1. Ba2ZnZrS5 in Cmc21, holes: HSE06 with spin–orbit coupling 600 K Seebeck coefficient when doped to 1e+18 carriers per cubic centimeter 672 μV K⁻¹, 600 K Seebeck coefficient when doped to 1e+19 carriers per cubic centimeter 474 μV K⁻¹, 600 K Seebeck coefficient when doped to 1e+20 carriers per cubic centimeter 280 μV K⁻¹, 600 K Seebeck coefficient when doped to 1e+21 carriers per cubic centimeter 114 μV K⁻¹
2. YAg2SbS4 in P2/m, holes: HSE06 with spin–orbit coupling 600 K Seebeck coefficient when doped to 1e+18 carriers per cubic centimeter 524 μV K⁻¹, 600 K Seebeck coefficient when doped to 1e+19 carriers per cubic centimeter 335 μV K⁻¹, 600 K Seebeck coefficient when doped to 1e+20 carriers per cubic centimeter 195 μV K⁻¹, 600 K Seebeck coefficient when doped to 1e+21 carriers per cubic centimeter 80 μV K⁻¹
3. AlB6BiO18Sr6 in R-3, p-type conduction: r2SCAN with spin–orbit coupling 600 K Seebeck coefficient when doped to 1e+18 carriers per cubic centimeter 733 μV K⁻¹, 600 K Seebeck coefficient when doped to 1e+19 carriers per cubic centimeter 534 μV K⁻¹, 600 K Seebeck coefficient when doped to 1e+20 carriers per cubic centimeter 335 μV K⁻¹, 600 K Seebeck coefficient when doped to 1e+21 carriers per cubic centimeter 124 μV K⁻¹
4. As7Ga8P in F-43m, conduction-band electrons: r2SCAN with spin–orbit coupling 600 K Seebeck coefficient when doped to 1e+18 carriers per cubic centimeter -270 μV K⁻¹, 600 K Seebeck coefficient when doped to 1e+19 carriers per cubic centimeter -155 μV K⁻¹, 600 K Seebeck coefficient when doped to 1e+20 carriers per cubic centimeter -142 μV K⁻¹
5. CaBi2ZrO6 in R3, holes: HSE06 with spin–orbit coupling (remark: The holes are so heavy that they may hop rather than move in bands, which the calculation assumes) 600 K Seebeck coefficient when doped to 1e+18 carriers per cubic centimeter 800 μV K⁻¹, 600 K Seebeck coefficient when doped to 1e+19 carriers per cubic centimeter 602 μV K⁻¹, 600 K Seebeck coefficient when doped to 1e+20 carriers per cubic centimeter 403 μV K⁻¹, 600 K Seebeck coefficient when doped to 1e+21 carriers per cubic centimeter 205 μV K⁻¹
6. Zn(N3)2 in C2, electrons: r2SCAN with spin–orbit coupling 600 K Seebeck coefficient when doped to 1e+18 carriers per cubic centimeter -689 μV K⁻¹, 600 K Seebeck coefficient when doped to 1e+19 carriers per cubic centimeter -491 μV K⁻¹, 600 K Seebeck coefficient when doped to 1e+20 carriers per cubic centimeter -293 μV K⁻¹, 600 K Seebeck coefficient when doped to 1e+21 carriers per cubic centimeter -101 μV K⁻¹
7. BiSF in Pnma, holes: r2SCAN with spin–orbit coupling 600 K Seebeck coefficient when doped to 1e+18 carriers per cubic centimeter 769 μV K⁻¹, 600 K Seebeck coefficient when doped to 1e+19 carriers per cubic centimeter 571 μV K⁻¹, 600 K Seebeck coefficient when doped to 1e+20 carriers per cubic centimeter 373 μV K⁻¹, 600 K Seebeck coefficient when doped to 1e+21 carriers per cubic centimeter 182 μV K⁻¹
8. L21 AlFe2Nb, p-type conduction: r2SCAN with spin–orbit coupling (remark: The undoped crystal's own electrons and holes change the coefficient by 10 μV/K or more up to 10¹⁸ per cm³ at 600 K and up to 10²⁰ at 900 K, and the second set's often at heavier doping and lower temperature too. Those values hang on the gap, and on giving electrons and holes the same relaxation time) 600 K Seebeck coefficient when doped to 1e+18 carriers per cubic centimeter 402 μV K⁻¹, 600 K Seebeck coefficient when doped to 1e+19 carriers per cubic centimeter 458 μV K⁻¹, 600 K Seebeck coefficient when doped to 1e+20 carriers per cubic centimeter 281 μV K⁻¹, 600 K Seebeck coefficient when doped to 1e+21 carriers per cubic centimeter 144 μV K⁻¹